Zr₂CN (No. 47), nitrogen-site boron, +3% biaxial strain in the (100) plane (cubic {110}), 1 in 8 substituted | DFT (PBE) (remark: doubtful: it includes the strain energy of another functional's geometry) | substitutional energy: 2.68 eV